DFT results

At the ωB97X-D3(BJ) level, gaseous GeH2Et2⁺ (doublet, cation of: diethylgermane) shows a θ(H–Ge–H) of 115 °.